1. GaAl3O6 (R3, rhombohedral), Ge-on-Ga substitution, substitution level 1/4: DFT (r2SCAN) substitution energy 3.53 eV
2. 3R-CuInO2, Cd-on-In substitution, substitution level 1/7: DFT-PBEsol substitution energy 1.76 eV
3. Co4SiGe3 (R3, rhombohedral), Ga-on-Si substitution, substitution level 1/4: PET-MAD-S 1.6 (machine-learned potential) substitution energy 0.33 eV
4. HfTiSSe3 (P3m1), As substituting for Se (site 3 of 3), 1 in 12: r2SCAN+rVV10 (remark: doubtful: it includes the strain energy of another functional's geometry) substitution energy 1.81 eV
5. HfZrCu2Si4 (P4mm, tetragonal), Ga-on-Si substitution (site 1 of 3), substitution level 1/16: PET-OMAD-S (machine-learned potential) substitution energy 0.49 eV
6. In2GaAl2P5 (Cm, monoclinic), Si-on-P substitution (site 3 of 5), substitution level 1/15: DFT (r2SCAN) substitution energy 2.09 eV
7. AlBN2 (P3m1, trigonal), Mg-on-Al substitution, substitution level 1/9: DFT (LDA) (remark: doubtful: it includes the strain energy of another functional's geometry) substitution energy 3.56 eV
8. Sr2ZnN2 (I4/mmm, tetragonal), Ag-on-Zn substitution, substitution level 1/5: MACE-MPA-0 (machine-learned potential) substitution energy 1.06 eV
9. VSe2 (P-3m1, trigonal), As-on-Se substitution, (0001)-oriented, in-plane biaxial strain of +1.5%, 1 of 16 sites doped: PBE+D3(BJ) substitution energy 0.96 eV
10. Mg3Zn2O5 (C2/m, monoclinic), Li-on-Zn substitution, substitution level 1/6: PBE+D3(BJ) (remark: doubtful: it includes the strain energy of another functional's geometry) substitution energy 0.37 eV
11. Ca2ZnGe3H2 (Pm, monoclinic), Sr-on-Ca substitution (site 1 of 2), substitution level 1/8: DFT-PBE substitution energy -0.12 eV
12. AgCuIn2Te4 (I-4, tetragonal), Cd-on-In substitution (site 1 of 2), substitution level 1/8: TPSS (remark: doubtful: it includes the strain energy of another functional's geometry) substitution energy 0.19 eV
13. Ti3Mo3Al2C4 (P3m1), Nb substituting for Mo (site 3 of 3), 1 in 12: DFT-PBE substitution energy -0.62 eV
14. BaMg14Ga (Amm2, orthorhombic), Ag-on-Mg substitution (site 1 of 7), substitution level 1/28: SevenNet-l3i5 (machine-learned potential) substitution energy -0.32 eV
15. 4H-CdI2 (P63mc, hexagonal), Te-on-I substitution (site 1 of 2), substitution level 1/16: r2SCAN+D4 (remark: doubtful: it includes the strain energy of another functional's geometry) substitution energy 2.05 eV
16. Al3BSb2As2 (Pmm2), Ge substituting for B, 1 in 4: PET-OMat-S+D3(BJ) (machine-learned potential) substitution energy -1.25 eV